First-principles data

We ran PBE on AuCl3Li2 (space group P-3m1, No. 164) and found that its calculated E_g is 1.5 eV.
We ran PET-OMat-S (machine-learned potential) on Hf2InKSe6 (space group Amm2, No. 38) (under 2 GPa) (remark: doubtful: the cell's symmetry or starting geometry may have kept it from a lower structure) and found that its volume is 28 Å³ per atom.
When PtSi (space group P213) is calculated with PBEsol, the average DOS within approximately ±0.2 eV of the Fermi level is 0.211 states/eV per atom.
When C3Si5 (space group R3m, No. 160) (under 3 GPa) is calculated with r2SCAN+D3(BJ), the average DOS within approximately ±0.2 eV of the Fermi level is 0.263 states/eV per atom.
We ran r2SCAN on TiRh2Al (space group P4/mmm) and found that its calculated E_g is 0.0 eV.
We ran EAM (force field) on beta′-AgMg (biaxial ε_∥ = +1.5%, (001) plane) (remark: without LO-TO splitting) and found that its maximum zone-center phonon frequency (no LO-TO splitting) is 240 1/cm.
We ran SevenNet-0 (machine-learned potential) on Co3Fe3S8 (space group R-3m, No. 166) and found that its volume is 15 Å³ per atom.
We ran PBEsol on MgSe2Zn (space group Cm, No. 8) and found that its volume is 24 Å³ per atom.
We ran PBE+D3 on Al3As5In2 (space group C2, No. 5) and found that its calculated minimum vertical band gap is 1.189 eV.
We ran PBE on β-silicon nitride and found that its orientationally averaged effective hole mass (harmonic average) is 1.039 m0.
We ran r2SCAN on CoPd2PtSi4 (space group Pm, No. 6) and found that its average DOS within approximately ±0.2 eV of the Fermi level is 0.225 states/eV per atom.
When CuMn2NiSb2 (space group R3m, No. 160) is calculated with PET-OMat-S (machine-learned potential), the formation enthalpy is -0.1 eV/atom.
When LaZn2 (space group P6/mmm) (at 1 GPa) is calculated with PW91, the average DOS within approximately ±0.2 eV of the Fermi level is 0.788 states/eV per atom and the mean carrier speed at the Fermi energy is 4.183 10⁵ m/s.
When Pb2S3TeZn2 (space group P3m1, No. 156) is calculated with PBE, the conduction-band effective mass is 0.62 m0.
When Ge6Si5Sn (space group Pmm2, No. 25) is calculated with PET-OMat-S (machine-learned potential), the lowest zone-center optical phonon frequency (negative if imaginary) is 53.19 1/cm.
When Co3MgO4 (space group P3m1, No. 156) is calculated with PET-OMat-S (machine-learned potential), the bulk modulus B_0 is 128 GPa.
When Al2AsGa4P5 (space group Cm, No. 8) (biaxial ε_∥ = -1%, (001) plane) is calculated with HSE06@PBE, the calculated E_g is 2.1 eV.
We ran PET-OMAD-S+D3(BJ) (machine-learned potential) on C2SiSn (space group P63mc, No. 186) (biaxial ε_∥ = -2.4%, (0001) plane) and found that its volume is 12 Å³ per atom.
When Na2CoNiO3 (space group C2/c) is calculated with r2SCAN, the largest atomic spin magnetic moment is 2.530 μB.
We ran MACE-MPA-0 (machine-learned potential) on TiNiAl2 (space group I4/mmm) (remark: without LO-TO splitting) and found that its maximum zone-center phonon frequency (no LO-TO splitting) is 333 1/cm.
We ran LDA on Ir3NiSi4 (space group R3, No. 146) (in the Co3NiSi4 lattice) and found that its average DOS within approximately ±0.2 eV of the Fermi level is 0.241 states/eV per atom.
When GaInO3 (space group R32, No. 155) (biaxial ε_∥ = -1%, (0001) plane) is calculated with PET-MAD-S 1.6 (machine-learned potential), the strain energy per atom is 2.838 meV/atom and the mean in-plane normal stress in the tension-positive convention is -4.129 GPa.
We ran PET-OMat-S (machine-learned potential) on AgCo2Pd (space group P2/m, No. 10) and found that its volume is 14 Å³ per atom.
We ran PBEsol on CFeO2Sr (space group P4/mmm, No. 123) (biaxial ε_∥ = -2.4%, (100) plane) and found that its c-axis lattice parameter is 3.530 Å, its density ρ is 5.572 g cm⁻³, its average nearest-neighbour interatomic distance is 2.027 Å, its shortest Sr–neighbor distance in the first coordination shell is 2.627 Å, its distance from strontium to the furthest atom in its first coordination sphere is 2.814 Å and its lattice strain Δd/d_0 of the (100) planes is 1.980 %.
We ran PBE0 on rubidium chloride (RbCl) (space group Fm-3m, No. 225) (in the CsCl lattice) and found that its calculated minimum vertical band gap is 6.469 eV. In experiments on unstrained RbCl (NaCl structure, Fm-3m), the band gap is 8.35 eV.
We ran AM05 on wurtzite CdSe (space group P63mc) and found that its bulk modulus B_0 is 49 GPa. In the lab, it shows a bulk modulus of 53.2 GPa (ultrasonics).
When 2H-barium manganite (space group P63/mmc, No. 194) (without spin polarization) is calculated with LAK, the calculated E_g is 0.0 eV.
When Bi2NiO6Si (space group R3, No. 146) is calculated with PBEsol0, the largest atomic spin magnetic moment is 1.720 μB.
When CoPtRuSi6 (space group Imm2, No. 44) is calculated with PET-OMat-S (machine-learned potential) (remark: without LO-TO splitting), the maximum zone-center phonon frequency (no LO-TO splitting) is 430 1/cm.
We ran LDA on rock salt bismuth monoselenide (remark: doubtful: it includes the strain energy of another functional's geometry) and found that its formation enthalpy is -0.2 eV/atom. Experimentally, BiSe (P-3m1) has a formation enthalpy of -46.1 kJ/mol (298.15 K).
When beta-quartz silicon dioxide is calculated with PBEsol, the formation enthalpy is -2.9 eV/atom. When SiO2 (phase not stated) is measured, the formation enthalpy is -911 kJ/mol.
When SrAl2ZrO6 (space group P4/mmm) (on the lattice of BaAl2ZrO6) is calculated with PBEsol, the average nearest-neighbour interatomic distance is 2.000 Å and the mean distance between the strontium site and the 12 closest atoms is 2.757 Å.